{"formula": "Cs2Fe4SbP3", "sg": "Amm2", "xc": "TM", "remark": "doubtful: it includes the strain energy of another functional's geometry", "mixing enthalpy with respect to I4/mmm CsFe2P2 and I4/mmm CsFe2Sb2 [meV per atom]": 59.26}